Calculated properties

| crystal | symmetry | functional | result | measured |
|---|---|---|---|---|
| rhombohedral Sb₂Te₃ | R-3m | rev-vdW-DF2 | theoretical band gap 0.00 eV | band gap = 0.3 eV (rhombohedral) |
| Cu2In | Fd-3m | r²SCAN | formation energy -0.04 eV atom⁻¹ | Cu2In (η, P63/mmc): formation enthalpy = -24 kJ/mol |